First-principles data

r2SCAN gives La$_{5}$CoGe$_{2}$ (Pbam) a cell volume per atom of 28.5 Å³ per atom.

r²SCAN+rVV10 gives Rb$_{2}$LiErCl$_{6}$ (Fm$\bar{3}$m) a cell volume per atom of 26.5 Å³ per atom.

r²SCAN+U gives BaPuF$_{5}$ (P4/mmm) a cell volume per atom of 15.1 Å³ per atom.

r2SCAN predicts that SrPuO3 (Imma) has a cell volume per atom of 15.8 Å³ per atom.